{"formula": "monoclinic gallium oxide", "case": "calcium–hafnium complex (Ca_Ga–Hf_Ga), charge +1, spin 1/2, on the Ga site with 6 O at a mean 2.00 Å and the Ga site with 6 O at a mean 2.00 Å, about C1 symmetry, nucleus: Ga with 6 O at 1.94 to 2.08 Å, 4.35 Å from the atom with the most spin", "xc": "PBEsol on HSE06 geometries", "remark": "the isotropic part lacks core polarization", "isotropic hf interaction constant a of ⁶⁹Ga [MHz]": -12.3, "axial hyperfine coupling constant b of ⁶⁹Ga (with A∥ = a + 2b) [MHz]": 0.80}
{"formula": "gallium nitride (GaN)", "case": "boron–fluorine complex (B_Ga–F_i), charge 0, spin 1/2, about Cs symmetry, nucleus: Ga with 4 N at 1.90 to 1.96 Å, 4.41 Å from the atom with the most spin, mean of 2 alike", "xc": "DD-PBE0 on HSE06 geometries", "remark": "the isotropic part lacks core polarization", "isotropic hf interaction constant a of ⁶⁹Ga [MHz]": 22.7, "axial hyperfine coupling constant b of ⁶⁹Ga (with A∥ = a + 2b) [MHz]": 3.47}